DFT results

r²SCAN predicts that Sr2EuSbO6 in P21/c has a magnetization M of 0.60 μB/atom.